Simulation summary

| Compound | Space group | Theory | Remark | Highest phonon wavenumber at q = 0 (without LO–TO splitting) [cm^-1] |
|---|---|---|---|---|
| gamma-TiAl | P4/mmm | DFT-LDA | without LO-TO splitting | 319 |
| SbP3Se6 | P21/m | PET-OMat-S+D3(BJ) (machine-learned potential) | without LO-TO splitting | 355 |
| tetragonal Cd1 Co1 Se2 | P-4m2 | r2SCAN+rVV10 | not the ground state; without LO-TO splitting | 204 |
| tetragonal Ir1 Mo1 Nb2 | P4/mmm | DFT (PBEsol) | without LO-TO splitting | 233 |
| monoclinic Au4 Co1 S7 Sn2 | C2 | MACE-MPA-0 (machine-learned potential) | not the ground state; without LO-TO splitting | 353 |
| Mn7Al2 | P-3m1 | PET-OMat-S (machine-learned potential) | without LO-TO splitting | 392 |
| tetragonal Ta4 Ti5 V1 | P4/mmm | DFT (PBEsol) | without LO-TO splitting | 247 |
| monoclinic C3H5AuFN | P2_1/m | rVV10 | without LO-TO splitting | 3060 |
| trigonal Br6 Li2 Sn1 | P-31m | MACE-MPA-0+D3(BJ) (machine-learned potential) | without LO-TO splitting | 291 |
| Ta3ZrW2C3 | P3m1 | MACE-MPA-0 (machine-learned potential) | without LO-TO splitting | 578 |
| trigonal Ga1 Ge1 P1 | P3m1 | PET-OMat-S (machine-learned potential) | without LO-TO splitting | 354 |
| orthorhombic Cd2 Sn2 Sr3 | Immm | PET-MAD-S 1.6 (machine-learned potential) | without LO-TO splitting | 162 |